Calculations on the reaction C=C + HCl → C(Cl)-CH of one molecule with one C=C bond in a-C:H (36 at.% H, C96H54) (at one 1.34 Å bond picked for a low transition state, with the attacked C bonded to 3 C, and the double bond's other C to 1 H and 2 C at angles of 110° and 126° to the bond, in the product) with r2SCAN+rVV10 (remark: the glass is a bond-switching model) yield a distance from the attacked C to the double bond's other C of 1.55 Å, a C–Cl distance (attacked atom to the molecule's Cl) of 1.86 angstrom, a distance between the Cl of the molecule and the transferred H of 2.55 angstrom and a distance from the double bond's other C to the transferred H of 1.09 Å.